Relaxed structures from a DFT study of an O vacancy near the interface of nitrided SiO2 on Si(001)

They can include metastable forms and reference structures, such as a clean host or a free molecule. Learned potentials proposed many of the starting structures, and made any amorphous part.

A periodic cell (H5N9O78Si169, charge +1, net moment 1 μB), relaxed in r2SCAN:
261
Lattice="12.1738 0 0 0 12.1738 0 0.1774 0.0424 29.7856" pbc="T T T"
O 0.751 5.759 0.13
O 4.874 9.845 0.172
O 7.225 2.589 0.317
Si 10.713 11.72 0.322
Si 1.624 0.283 0.357
Si 8.775 3.046 0.548
Si 4.036 5.38 0.543
O 1.298 3.398 0.633
Si 10.781 7.89 0.585
Si 6.374 10.364 0.596
Si 5.788 1.914 0.659
Si 8.499 6.999 0.716
Si 3.423 9.277 0.709
Si 0.083 6.341 1.55
Si 9.8 1.256 1.738
Si 1.418 2.207 1.748
Si 10.947 9.878 1.818
Si 4.86 3.668 1.907
Si 8.616 4.966 1.885
Si 3.76 7.286 1.876
Si 7.355 8.642 1.906
Si 6.109 0.034 2.004
Si 2.425 10.933 1.967
Si 11.648 1.841 3.101
Si 10.562 5.446 3.087
Si 1.84 6.758 3.121
Si 8.03 0.617 3.215
Si 6.744 4.325 3.196
Si 5.559 7.92 3.241
Si 9.167 9.289 3.248
Si 0.599 10.307 3.247
Si 3.085 2.97 3.252
Si 4.245 11.638 3.299
Si 0.035 0.029 4.541
Si 7.376 2.477 4.543
Si 11.055 3.653 4.525
Si 2.429 4.886 4.492
Si 9.855 7.326 4.455
Si 6.148 6.106 4.607
Si 1.251 8.505 4.593
Si 4.899 9.757 4.58
Si 3.698 1.246 4.694
Si 8.575 11.03 4.67
Si 9.208 3.082 5.893
Si 0.659 4.279 5.916
Si 4.268 5.49 5.886
Si 8.023 6.724 5.876
Si 11.598 7.921 5.926
Si 3.082 9.135 5.935
Si 6.72 10.384 5.95
Si 1.834 0.622 5.962
Si 5.57 1.861 5.957
Si 10.426 11.615 5.968
Si 6.133 0.026 7.322
Si 9.799 1.272 7.297
Si 1.254 2.471 7.304
Si 4.905 3.691 7.29
Si 8.595 4.908 7.273
Si 12.215 6.101 7.289
Si 3.684 7.301 7.29
Si 7.369 8.534 7.268
Si 11.012 9.753 7.299
Si 2.463 10.957 7.298
Si 7.978 0.633 8.648
Si 6.745 4.314 8.629
Si 5.528 7.916 8.627
Si 9.176 9.152 8.649
Si 11.611 1.873 8.668
Si 3.079 3.076 8.661
Si 10.401 5.515 8.659
Si 1.86 6.709 8.662
Si 0.658 10.339 8.671
Si 4.288 11.584 8.65
Si 12.221 0.015 9.993
Si 3.668 1.234 10.002
Si 7.358 2.471 9.976
Si 11.018 3.704 10.024
Si 2.483 4.904 10.048
Si 6.138 6.122 10.03
Si 9.778 7.335 10.032
Si 4.886 9.738 9.994
Si 8.568 10.974 10.011
Si 1.245 8.515 10.051
Si 5.516 1.857 11.303
Si 9.181 3.093 11.342
Si 6.714 10.35 11.332
Si 1.853 0.61 11.377
Si 0.655 4.298 11.415
Si 4.312 5.541 11.413
Si 7.962 6.717 11.405
Si 11.582 7.936 11.425
Si 3.07 9.131 11.401
Si 10.411 11.576 11.353
Si 6.063 12.185 12.637
Si 9.82 1.259 12.65
Si 1.287 2.443 12.733
Si 4.968 3.673 12.687
Si 7.324 8.556 12.737
Si 8.573 4.872 12.76
Si 12.174 6.105 12.798
Si 3.692 7.357 12.83
Si 10.984 9.784 12.78
Si 2.404 10.943 12.759
Si 7.932 0.653 13.871
Si 3.175 3.045 14.028
Si 4.253 11.562 14.041
Si 11.627 1.829 14.075
Si 6.759 4.237 14.118
Si 9.126 9.202 14.101
Si 10.358 5.45 14.188
Si 1.81 6.738 14.16
Si 5.558 7.968 14.187
Si 0.599 10.36 14.216
Si 8.495 11.129 15.334
Si 3.74 1.22 15.402
Si 7.386 2.348 15.376
Si 2.504 4.834 15.361
Si 9.684 7.342 15.43
Si 11.017 3.584 15.531
Si 6.153 6.036 15.486
Si 4.955 9.874 15.529
Si 12.166 0.054 15.556
Si 1.165 8.522 15.62
Si 5.741 1.26 16.648
Si 9.339 2.403 16.697
Si 0.877 3.876 16.735
Si 4.162 5.804 16.713
Si 6.588 11.186 16.741
Si 10.087 12.167 16.715
Si 1.849 0.914 16.769
Si 7.805 7.039 16.81
Si 3.201 8.885 16.797
Si 11.336 8.091 16.882
H 10.806 9.481 16.921
O 3.72 7.349 17.011
O 6.872 8.396 17.198
O 1.379 2.408 17.299
H 5.566 1.833 18.009
O 0.779 4.916 17.982
O 2.318 12.153 18.035
O 8.966 3.196 18.123
O 4.234 5.145 18.206
N 9.929 11.295 18.242
N 3.132 9.518 18.43
O 0.449 10.434 18.416
N 7.099 10.752 18.419
Si 6.687 9.075 18.704
Si 2.001 10.768 18.833
Si 8.312 6.705 19.084
Si 8.438 11.6 19.121
Si 11.126 7.493 19.231
Si 11.202 10.573 19.203
O 8.209 1.044 19.293
Si 8.372 2.649 19.535
Si 0.857 5.314 19.547
O 7.141 5.675 19.482
Si 4.368 8.847 19.528
O 7.797 8.216 19.583
Si 3.892 5.654 19.718
N 9.888 6.245 19.691
O 0.387 6.864 19.694
O 4.072 7.265 19.854
O 6.888 3.174 19.978
N 10.911 9.033 20.045
O 2.373 5.2 20.097
O 11.892 4.423 20.287
O 2.025 10.973 20.432
O 11.331 11.712 20.372
Si 6.54 4.65 20.567
O 8.753 11.113 20.638
Si 10.352 4.82 20.699
O 4.945 4.879 20.682
N 9.408 3.296 20.79
O 4.223 9.691 20.929
Si 10.086 11.669 21.419
Si 3.028 10.551 21.63
Si 10.771 9.028 21.793
O 7.351 4.995 21.931
O 9.812 0.893 22.082
Si 9.328 2.405 22.312
O 10.473 5.341 22.252
O 9.498 8.168 22.284
O 3.521 11.94 22.294
O 10.51 10.506 22.432
O 12.123 8.52 22.529
O 2.306 9.647 22.755
O 5.884 0.512 23.091
O 7.87 2.262 23.05
O 10.417 2.999 23.332
Si 7.067 5.651 23.382
Si 11.006 4.486 23.527
O 5.47 5.529 23.471
O 7.454 7.217 23.525
Si 4.341 0.326 23.553
O 0.442 4.454 23.589
Si 1.029 9.118 23.582
Si 8.766 8.158 23.738
Si 7.019 1.239 23.996
O 2.92 5.235 23.991
O 3.883 1.782 24.142
O 8.414 9.65 24.297
O 7.814 4.789 24.535
O 0.45 10.305 24.514
O 7.963 0.089 24.578
Si 4.389 5.432 24.635
O 1.433 7.912 24.581
Si 1.592 4.639 24.698
H 9.649 7.516 24.706
O 4.18 11.412 24.744
O 10.399 5.024 24.922
Si 8.772 10.996 25.14
O 10.332 11.436 25.06
O 6.208 1.959 25.247
Si 4.649 2.462 25.43
O 1.887 3.288 25.532
O 4.677 4.085 25.494
O 4.527 6.792 25.501
Si 8.994 4.639 25.64
Si 11.716 10.911 25.696
O 1.129 5.649 25.85
Si 0.91 7.219 25.946
O 5.377 9.393 25.888
Si 4.375 10.656 26.139
O 9.06 3.138 26.25
O 11.512 7.404 26.235
Si 5.278 7.865 26.457
O 0.383 12.05 26.475
O 2.992 10.008 26.706
O 8.403 10.76 26.698
O 6.759 7.362 26.787
N 3.782 2.042 26.888
O 8.735 5.649 26.856
O 11.311 9.86 26.852
Si 2.297 2.929 27.058
O 1.709 7.779 27.222
O 9.237 8.2 27.262
Si 10.838 8.4 27.305
O 4.869 11.743 27.257
O 10.808 1.479 27.47
Si 8.165 7.012 27.476
Si 9.405 2.26 27.573
Si 12.258 0.838 27.742
O 1.165 2.018 27.73
Si 2.879 8.739 27.719
H 7.278 1.334 27.753
O 4.311 7.963 27.761
N 8.243 1.044 27.852
Si 4.219 0.847 28.037
O 2.345 4.24 28.041
Si 8.46 11.544 28.109
O 9.549 3.303 28.83
O 11.368 8.125 28.798
O 9.879 11.321 28.892
O 2.96 0.412 28.97
O 5.351 1.486 29.006
O 7.312 10.846 29.018
O 7.94 6.798 29.053
H 5.133 5.624 29.179
O 2.569 9.189 29.231
N 0.224 0.103 29.337
Si 2.095 4.691 29.592

A periodic cell (H5N9O78Si169, charge +1, net moment 1 μB), relaxed in r2SCAN:
261
Lattice="12.1738 0 0 0 12.1738 0 0.1774 0.0424 29.7856" pbc="T T T"
O 0.743 5.771 0.129
O 4.868 9.849 0.17
O 7.214 2.591 0.308
Si 10.7 11.723 0.334
Si 1.618 0.289 0.367
Si 8.762 3.049 0.562
O 1.288 3.413 0.642
Si 4.033 5.383 0.552
Si 10.765 7.885 0.595
Si 6.366 10.367 0.608
Si 5.78 1.91 0.662
Si 8.485 7.003 0.729
Si 3.422 9.283 0.726
Si 0.072 6.342 1.555
Si 9.791 1.257 1.735
Si 1.412 2.209 1.745
Si 10.941 9.876 1.813
Si 4.851 3.66 1.899
Si 8.605 4.967 1.883
Si 3.755 7.29 1.874
Si 7.348 8.647 1.91
Si 6.103 0.035 2.002
Si 2.419 10.937 1.97
Si 11.643 1.836 3.1
Si 10.556 5.438 3.087
Si 1.837 6.753 3.122
Si 8.026 0.611 3.216
Si 6.734 4.319 3.194
Si 5.555 7.915 3.243
Si 0.595 10.298 3.247
Si 3.077 2.966 3.25
Si 9.165 9.282 3.25
Si 4.241 11.637 3.301
Si 9.853 7.321 4.447
Si 0.031 0.02 4.531
Si 7.375 2.469 4.529
Si 11.05 3.644 4.517
Si 2.425 4.878 4.484
Si 6.142 6.099 4.598
Si 1.248 8.5 4.588
Si 4.892 9.753 4.572
Si 3.696 1.24 4.688
Si 8.573 11.022 4.662
Si 5.571 1.851 5.944
Si 9.203 3.071 5.885
Si 0.656 4.269 5.909
Si 4.265 5.48 5.88
Si 8.021 6.712 5.867
Si 11.598 7.908 5.921
Si 3.081 9.126 5.932
Si 6.718 10.369 5.941
Si 1.832 0.611 5.954
Si 10.424 11.604 5.96
Si 6.131 0.012 7.304
Si 9.795 1.258 7.282
Si 1.252 2.46 7.29
Si 4.912 3.678 7.27
Si 8.594 4.896 7.258
Si 12.215 6.088 7.279
Si 3.685 7.29 7.279
Si 7.366 8.521 7.255
Si 11.012 9.741 7.286
Si 2.465 10.949 7.292
Si 7.973 0.616 8.632
Si 3.09 3.055 8.636
Si 6.745 4.299 8.616
Si 10.4 5.499 8.644
Si 5.53 7.902 8.62
Si 9.174 9.135 8.635
Si 4.295 11.572 8.646
Si 11.608 1.855 8.651
Si 1.865 6.687 8.653
Si 0.659 10.324 8.659
Si 3.676 1.227 9.992
Si 7.353 2.452 9.958
Si 11.016 3.686 10.001
Si 2.506 4.874 10.024
Si 6.141 6.103 10.016
Si 9.777 7.316 10.016
Si 1.251 8.496 10.033
Si 4.892 9.724 9.989
Si 8.564 10.957 9.989
Si 12.221 12.174 9.978
Si 5.516 1.86 11.306
Si 9.176 3.074 11.316
Si 6.723 10.339 11.331
Si 10.405 11.552 11.328
Si 1.86 0.586 11.358
Si 0.678 4.245 11.368
Si 4.323 5.523 11.407
Si 7.96 6.699 11.391
Si 11.592 7.902 11.4
Si 3.074 9.111 11.39
Si 9.819 1.241 12.619
Si 6.056 12.18 12.628
Si 1.295 2.407 12.723
Si 4.986 3.678 12.713
Si 8.573 4.849 12.739
Si 12.232 6.052 12.73
Si 7.332 8.536 12.731
Si 10.982 9.755 12.744
Si 2.404 10.924 12.744
Si 3.702 7.341 12.82
Si 7.921 0.69 13.846
Si 3.166 3.045 14.022
Si 4.244 11.553 14.036
Si 11.627 1.75 14.053
Si 10.441 5.336 14.08
Si 1.828 6.695 14.133
Si 9.155 9.14 14.08
Si 6.773 4.288 14.159
Si 5.552 7.994 14.184
Si 0.588 10.324 14.185
Si 8.388 11.092 15.246
Si 9.857 7.201 15.317
Si 3.69 1.21 15.38
Si 7.366 2.361 15.394
Si 2.525 4.828 15.386
Si 11.046 3.509 15.486
Si 6.173 6.129 15.535
Si 1.171 8.485 15.562
Si 4.888 9.864 15.553
Si 12.122 12.147 15.566
Si 5.674 1.302 16.636
Si 9.345 2.382 16.68
Si 0.869 3.856 16.722
Si 4.174 5.833 16.74
Si 8.031 7.011 16.696
Si 6.473 11.234 16.708
Si 9.968 12.052 16.656
Si 1.801 0.894 16.755
O 7.809 8.714 16.839
Si 3.126 8.879 16.799
Si 11.41 7.994 16.869
H 10.82 9.364 16.875
O 3.68 7.36 17.059
O 1.354 2.386 17.292
H 5.518 1.841 18.015
O 0.719 4.863 17.994
O 2.26 12.157 18.042
O 9.117 3.229 18.104
Si 8.227 9.571 18.136
O 4.266 5.177 18.235
N 9.62 10.868 18.256
N 2.913 9.489 18.428
O 0.317 10.499 18.353
N 7.097 10.863 18.375
Si 1.866 10.793 18.826
Si 8.458 6.792 19.019
Si 11.12 10.466 19.206
Si 8.258 11.787 19.239
O 8.172 1.21 19.326
Si 11.241 7.436 19.254
O 8.448 8.447 19.28
Si 8.423 2.826 19.51
Si 0.874 5.208 19.565
Si 4.075 8.788 19.561
Si 3.839 5.622 19.742
O 7.133 6.153 19.675
N 9.971 6.217 19.682
O 0.478 6.783 19.737
O 6.982 3.527 19.76
O 3.749 7.23 19.939
O 2.382 4.986 20.09
N 11.041 8.979 20.097
O 11.095 11.776 20.173
O 11.91 4.361 20.343
O 1.86 11 20.43
Si 6.589 4.9 20.55
Si 10.394 4.835 20.741
O 4.988 4.998 20.697
O 8.586 11.284 20.741
N 9.414 3.349 20.82
O 4.038 9.693 20.923
Si 10.027 11.732 21.407
Si 2.886 10.598 21.63
Si 10.775 9.022 21.823
O 7.381 5.033 21.954
O 9.908 0.961 22.095
Si 9.309 2.438 22.329
O 10.502 5.393 22.275
O 9.433 8.244 22.252
O 10.558 10.554 22.34
O 3.431 11.975 22.276
O 12.047 8.475 22.647
O 2.186 9.698 22.761
O 7.825 2.226 22.98
O 5.821 0.5 23.068
O 10.34 3.068 23.378
Si 7.068 5.665 23.414
Si 4.276 0.328 23.543
O 5.471 5.543 23.481
O 0.423 4.45 23.616
Si 10.991 4.531 23.57
O 7.456 7.231 23.564
Si 0.979 9.121 23.65
Si 8.756 8.191 23.741
Si 6.968 1.228 23.962
O 2.905 5.246 23.994
O 3.841 1.784 24.142
O 8.405 9.679 24.294
O 7.933 0.093 24.539
O 7.814 4.782 24.545
Si 4.377 5.439 24.638
O 1.463 7.936 24.628
O 0.393 10.309 24.558
Si 1.583 4.649 24.716
H 9.696 7.561 24.66
O 4.115 11.4 24.718
O 10.385 5.081 24.956
O 10.302 11.466 25.064
O 6.178 1.962 25.209
Si 8.744 11.023 25.151
Si 4.62 2.464 25.427
O 1.884 3.301 25.546
O 4.664 4.086 25.482
O 4.509 6.795 25.507
Si 8.984 4.652 25.668
Si 11.673 10.939 25.736
O 1.108 5.661 25.859
O 5.341 9.4 25.863
Si 0.909 7.232 25.98
Si 4.334 10.658 26.124
O 11.511 7.453 26.228
O 9.066 3.15 26.258
Si 5.258 7.88 26.455
O 0.362 12.071 26.489
O 2.96 10.004 26.704
O 8.371 10.787 26.7
O 6.741 7.383 26.777
N 3.772 2.049 26.891
O 8.697 5.657 26.876
O 11.259 9.894 26.888
Si 2.291 2.94 27.076
O 9.215 8.207 27.236
O 4.841 11.75 27.226
O 1.702 7.769 27.264
Si 10.812 8.418 27.316
O 10.797 1.491 27.481
Si 8.138 7.031 27.487
Si 9.397 2.272 27.592
O 1.153 2.034 27.74
Si 2.867 8.749 27.74
Si 12.246 0.854 27.768
H 7.265 1.359 27.808
O 4.303 7.98 27.763
N 8.231 1.058 27.856
Si 4.208 0.846 28.039
O 2.342 4.253 28.049
Si 8.443 11.559 28.125
O 9.538 3.319 28.84
O 11.338 8.113 28.798
O 9.864 11.33 28.895
O 2.947 0.413 28.965
O 5.35 1.472 29.001
O 7.295 10.854 29.021
O 7.916 6.833 29.06
H 5.119 5.622 29.177
O 2.562 9.207 29.244
N 0.214 0.109 29.346
Si 2.091 4.704 29.605

A periodic cell (H5N9O78Si169), relaxed in r2SCAN:
261
Lattice="12.1738 0 0 0 12.1738 0 0.1774 0.0424 29.7856" pbc="T T T"
O 0.745 5.765 0.124
O 4.869 9.847 0.168
O 7.214 2.591 0.304
Si 10.702 11.719 0.331
Si 1.621 0.287 0.363
Si 8.763 3.045 0.56
O 1.286 3.41 0.641
Si 4.032 5.381 0.551
Si 10.768 7.884 0.592
Si 6.369 10.365 0.602
Si 5.779 1.909 0.657
Si 8.487 7.001 0.728
Si 3.422 9.282 0.721
Si 0.073 6.337 1.55
Si 9.79 1.253 1.733
Si 1.412 2.205 1.743
Si 10.942 9.874 1.813
Si 4.85 3.658 1.897
Si 8.605 4.964 1.881
Si 3.754 7.289 1.871
Si 7.348 8.645 1.908
Si 6.103 0.033 1.996
Si 2.42 10.935 1.968
Si 11.642 1.834 3.099
Si 10.554 5.438 3.086
Si 1.835 6.751 3.12
Si 8.024 0.609 3.215
Si 3.076 2.964 3.249
Si 6.733 4.318 3.194
Si 5.553 7.914 3.242
Si 0.595 10.298 3.247
Si 9.164 9.281 3.251
Si 4.241 11.636 3.299
Si 9.85 7.32 4.448
Si 0.029 0.019 4.532
Si 7.372 2.467 4.53
Si 11.048 3.643 4.517
Si 2.424 4.877 4.484
Si 6.14 6.098 4.598
Si 1.246 8.498 4.588
Si 4.89 9.752 4.572
Si 3.694 1.238 4.687
Si 8.57 11.021 4.663
Si 5.567 1.851 5.946
Si 9.2 3.071 5.887
Si 0.654 4.269 5.91
Si 4.262 5.48 5.882
Si 8.017 6.712 5.869
Si 11.595 7.907 5.922
Si 3.079 9.125 5.934
Si 6.714 10.368 5.943
Si 1.83 0.611 5.956
Si 10.421 11.603 5.962
Si 6.126 0.012 7.307
Si 9.791 1.258 7.285
Si 1.249 2.459 7.292
Si 4.908 3.678 7.273
Si 8.59 4.895 7.261
Si 12.212 6.088 7.281
Si 3.681 7.289 7.283
Si 7.361 8.52 7.259
Si 11.007 9.74 7.288
Si 2.461 10.948 7.295
Si 7.967 0.617 8.634
Si 3.085 3.056 8.641
Si 6.74 4.298 8.622
Si 10.396 5.5 8.647
Si 5.525 7.902 8.626
Si 9.169 9.135 8.64
Si 11.604 1.855 8.655
Si 1.86 6.687 8.658
Si 0.654 10.322 8.662
Si 4.29 11.572 8.651
Si 3.671 1.227 9.997
Si 7.347 2.451 9.965
Si 11.01 3.687 10.005
Si 2.5 4.875 10.031
Si 6.134 6.102 10.023
Si 9.773 7.315 10.021
Si 1.246 8.496 10.04
Si 4.885 9.723 9.997
Si 8.555 10.958 9.993
Si 12.215 12.172 9.98
Si 5.51 1.857 11.315
Si 9.17 3.076 11.322
Si 6.715 10.341 11.338
Si 10.396 11.554 11.33
Si 1.855 0.581 11.361
Si 0.67 4.245 11.374
Si 4.317 5.523 11.418
Si 7.955 6.7 11.396
Si 11.587 7.902 11.408
Si 3.067 9.109 11.401
Si 9.813 1.242 12.624
Si 6.042 12.176 12.642
Si 1.284 2.4 12.722
Si 4.978 3.675 12.723
Si 8.565 4.851 12.747
Si 12.23 6.052 12.74
Si 7.323 8.535 12.736
Si 10.97 9.759 12.746
Si 3.696 7.34 12.834
Si 2.398 10.924 12.754
Si 7.914 0.69 13.849
Si 3.155 3.026 14.023
Si 11.621 1.747 14.062
Si 10.432 5.342 14.088
Si 1.822 6.695 14.149
Si 9.145 9.144 14.084
Si 4.239 11.527 14.06
Si 6.764 4.297 14.171
Si 5.548 8 14.196
Si 0.575 10.327 14.186
Si 9.845 7.208 15.326
Si 8.375 11.096 15.252
Si 3.675 1.195 15.389
Si 7.358 2.362 15.393
Si 2.524 4.807 15.383
Si 11.039 3.51 15.489
Si 6.161 6.14 15.552
Si 1.177 8.504 15.562
Si 4.884 9.842 15.593
Si 12.115 12.146 15.58
Si 5.666 1.303 16.633
Si 9.337 2.38 16.681
Si 0.865 3.856 16.726
Si 8.018 7.027 16.709
Si 6.463 11.238 16.715
Si 9.959 12.042 16.666
Si 1.794 0.884 16.784
Si 4.158 5.821 16.751
O 7.824 8.732 16.841
Si 3.114 8.876 16.838
Si 11.409 8.017 16.857
H 10.808 9.381 16.851
O 3.554 7.307 16.983
O 1.339 2.385 17.295
H 5.513 1.857 18.006
O 0.712 4.868 17.991
O 9.105 3.246 18.095
O 2.242 12.167 18.074
O 4.277 5.189 18.246
Si 8.192 9.577 18.159
O 0.31 10.513 18.34
N 9.623 10.882 18.257
N 2.91 9.483 18.419
N 7.105 10.905 18.369
Si 1.882 10.756 18.825
Si 8.455 6.807 19.028
Si 11.244 7.456 19.244
Si 11.129 10.483 19.202
Si 8.273 11.807 19.231
O 8.19 1.229 19.337
O 8.455 8.459 19.296
Si 8.422 2.845 19.508
Si 4.377 8.807 19.458
Si 0.888 5.229 19.56
Si 3.844 5.695 19.749
O 7.155 6.139 19.688
N 9.976 6.234 19.677
O 0.475 6.799 19.726
O 6.975 3.524 19.772
O 3.75 7.276 19.933
O 2.391 5.008 20.081
N 11.043 8.995 20.093
O 11.101 11.791 20.174
O 11.919 4.383 20.345
O 1.855 10.967 20.434
Si 6.575 4.902 20.554
Si 10.403 4.855 20.731
O 4.983 5.014 20.702
O 8.591 11.299 20.736
N 9.421 3.367 20.814
O 4.108 9.714 20.875
Si 10.031 11.743 21.402
Si 2.938 10.547 21.58
Si 10.788 9.035 21.814
O 7.374 5.019 21.962
O 9.912 0.971 22.097
O 9.449 8.248 22.249
Si 9.311 2.447 22.317
O 10.502 5.406 22.273
O 10.556 10.564 22.34
O 3.432 11.945 22.269
O 12.057 8.489 22.642
O 2.234 9.669 22.75
O 7.828 2.228 22.975
O 5.83 0.49 23.06
O 10.334 3.078 23.377
Si 7.071 5.665 23.413
Si 4.279 0.307 23.517
O 5.475 5.556 23.493
O 0.42 4.454 23.618
Si 10.988 4.54 23.562
O 7.473 7.227 23.568
Si 1.014 9.12 23.625
Si 8.77 8.192 23.732
Si 6.974 1.222 23.949
O 2.906 5.241 23.995
O 3.845 1.766 24.126
O 8.409 9.678 24.293
O 7.947 0.098 24.537
O 0.426 10.305 24.55
O 7.809 4.781 24.553
Si 4.377 5.432 24.639
O 1.465 7.929 24.62
Si 1.583 4.647 24.713
H 9.71 7.571 24.658
O 4.136 11.399 24.72
O 10.385 5.084 24.954
Si 8.757 11.023 25.139
O 10.318 11.455 25.055
O 6.182 1.953 25.201
Si 4.621 2.447 25.408
O 1.88 3.295 25.542
O 4.661 4.07 25.472
O 4.502 6.777 25.529
Si 8.986 4.652 25.664
Si 11.693 10.927 25.718
O 1.118 5.658 25.863
O 5.346 9.388 25.867
Si 0.915 7.23 25.97
Si 4.344 10.652 26.119
O 11.515 7.438 26.232
O 9.072 3.149 26.259
Si 5.258 7.869 26.46
O 0.368 12.063 26.485
O 2.967 10.003 26.703
O 8.384 10.788 26.692
O 6.742 7.374 26.783
N 3.773 2.036 26.879
O 8.704 5.651 26.881
O 11.272 9.885 26.875
Si 2.294 2.93 27.067
O 9.22 8.204 27.236
O 4.849 11.739 27.232
O 1.704 7.772 27.258
Si 10.818 8.413 27.309
O 10.8 1.485 27.479
Si 8.143 7.027 27.485
Si 9.401 2.269 27.588
O 1.156 2.026 27.737
Si 2.869 8.749 27.736
Si 12.249 0.846 27.761
H 7.269 1.355 27.801
O 4.305 7.979 27.771
N 8.235 1.056 27.857
Si 4.21 0.839 28.031
O 2.349 4.24 28.047
Si 8.448 11.555 28.117
O 9.544 3.312 28.84
O 11.339 8.117 28.797
O 9.868 11.325 28.893
O 2.951 0.41 28.963
O 5.349 1.473 28.995
O 7.301 10.849 29.016
O 7.921 6.831 29.059
H 5.119 5.621 29.177
O 2.561 9.208 29.241
N 0.216 0.104 29.342
Si 2.092 4.696 29.6
